Simulation summary

TbCsS2 in R-3m; PBEsol; largest spin moment on one atom: 5.864 μB
TiCsTe2 in C2/c; LDA; largest spin moment on one atom: 1.208 μB
beta-V2O5 in P21/m, germanium substituting for oxygen (site 5 of 5), 1-in-20 replacement; B3LYP (remark: doubtful: differences from other cells or methods may come from unequal k-meshes, smearings or other settings); largest spin moment on one atom: 0.837 μB
Ti2TaO6(001) slab in P42/mnm, thickness t = 8.9 Å; r2SCAN+D3(BJ)-ATM; largest spin moment on one atom: 0.486 μB